DFT-r2SCAN run on low-density amorphous InGaZnO4 (5.53 g/cm³), O atom (bonded to 3 Ga; 2.35 Å from the defect) at interstitial H (charge -1; as H on metal; nearest metals Ga at 1.5 Å, Ga at 2.5 Å, Zn at 2.8 Å, Ga at 3.3 Å and Ga at 3.4 Å) (remark: not checked against measurements; a learned potential made the glass; usually not the lowest form at this charge; includes a lasting rearrangement of the glass; without the cell's charged background, about 0.2 eV higher per unit of positive charge; with the core hole its sign may differ) finished: initial-state O 1s binding-energy shift (relative to its element's mean in the defect-free film) = 0.64 eV, initial-state O 1s binding-energy shift (relative to the same atom without the defect) = -0.15 eV